First-principles data

According to DFT (r2SCAN), the (11-20) surface plane of rhombohedral ordered Mg<sub>0.5</sub>Cd<sub>0.5</sub>S [R3m, #160] (6.1 Å thin film) has a calculated band gap of 2.85 eV.